Simulation summary

CrWCN in No. 156, O$_{\mathrm{N}}$, on 1 of 9 sublattice sites; rMS-RPBEl (remark: doubtful); spin polarisation near the Fermi level 37.31 %; largest local spin magnetic moment μ$_{spin}$ 1.841 μB
Ba$_3$SrPd$_4$Te$_4$ in No. 5; MGGAC; theoretical E$_g$ 0.6 eV
TiAl$_8$ in No. 139; GGA-PBEsol; C$_{33}$ 146.7 GPa; C$_{44}$ 27.23 GPa; Poisson's ratio (Hill) 0.398; longitudinal wave velocity of the polycrystalline aggregate 6.287 km s⁻¹; polycrystalline shear wave velocity 2.590 km s⁻¹; Θ$_D$ (elastic) 345.8 K
TaPd$_3$ in No. 194; r²SCAN+SOC; N(E) within ~0.2 eV of E$_F$ 0.461 states/eV per atom
Ba$_2$PtZn$_3$Ga$_4$ in No. 115, Ag$_{\mathrm{Pt}}$, on 1 of 4 sublattice sites; GGA-PBEsol; ΔE$_{sub}$ 1.1 eV
NbCrMo in Imma; HSE; N(E) within ~0.4 eV of E$_F$ 0.698 states/eV per atom; mixing enthalpy with respect to Fd-3m NbCr$_2$ and Fd-3m NbMo$_2$ 22.41 meV per atom
V$_{12}$Ga$_3$Sn in No. 47, Va$_{\mathrm{V}}$ (q = 0) (site 4 of 5), pure-element reservoirs, 32-atom supercell; SevenNet-0 (machine-learned potential); formation enthalpy 1.2 eV
Mg2ZrRh in I4/mmm; GGA-PBEsol; C$_{33}$ 109.9 GPa; C$_{44}$ 54.99 GPa; Poisson's ratio (Hill) 0.265; longitudinal wave velocity of the polycrystalline aggregate 5.120 km s⁻¹; polycrystalline shear wave velocity 2.895 km s⁻¹; Θ$_D$ (elastic) 358.8 K
BaSrCaFeO$_6$ in No. 216, H$_{\mathrm{i}}$ (q = 0), supercell of 30 atoms; PBEsol+DMFT; largest persistent d-electron local moment in the paramagnet 2.724 μB; largest instantaneous d-electron local moment 3.022 μB
ScNiSi$_3$ in No. 65; r²SCAN+rVV10; N(E) within ~0.4 eV of E$_F$ 0.236 states/eV per atom
LaHfRh$_2$ in No. 123, v$_{\mathrm{Hf}}$ (q = 0), supercell of 32 atoms; r²SCAN; average displacement of first-nearest-neighbor atoms away from the defect site 0.123 Å; maximum change in position of a host atom 0.618 Å
Ca6O5F in C2/m; r²SCAN+SOC; N(E) within ~0.4 eV of E$_F$ 0.192 states/eV per atom
V$_3$Ga$_2$C in No. 213, Al$_{\mathrm{Ga}}$, on 1 of 8 sublattice sites; N12 (remark: doubtful: it includes the strain energy of another functional's geometry); ΔE$_{sub}$ 0.1 eV
Ta4WMo5 in P4/mmm, (110) surface, 6.8 Å film; EAM (force field); γ$_{surf}$ 2.2 J/m2
Ti3Sn in Pm-3m; r²SCAN; length of lattice vector a 4.157 Å; crystal density 6.065 g/cm3; mean distance to the closest neighbouring atom 2.939 Å; average distance from Sn to its 12 nearest neighbors 2.939 Å; vs measured: Ti3Sn (P63/mmc): density = 6 g/cm³
La6PtSe5 in C2/m; r²SCAN+rVV10; N(E) within ~0.4 eV of E$_F$ 0.587 states/eV per atom